First-principles data

bulk tetragonal (P42/nmc) ZrO2 was studied in one-shot HSE06 on r²SCAN+rVV10 orbitals and geometries (remark: not checked against measurements), where its energy relative to the bulk monoclinic (P21/c) phase equals 96.6 meV per cation.

bulk polar orthorhombic (Pmn21) HfO2 was studied in one-shot HSE06 on r²SCAN+rVV10 orbitals and geometries (remark: not checked against measurements), where its energy relative to the bulk monoclinic (P21/c) phase equals 136.2 meV per cation.